Computed values

Q: What does r2SCAN meta-GGA give for SrAlInSnO6 (space group R3, #146) (-2% biaxial strain in the (11-20) plane)?
A: The energy difference ΔE with respect to the unstrained lattice is 7.921 meV/atom and the average in-plane stress (σxx + σyy)/2 (tensile > 0) is -4.526 GPa.

Task: estimate the r2SCAN meta-GGA result for intermetallic Zr3Sn (space group Pm-3m, #221).
Answer: D_calc 7.311 g/cm3, mean nearest-neighbour distance 3.158 Å, unit-cell edge length a 4.467 Å and mean bond length between the Zr site and its 12 nearest neighbours 3.158 Å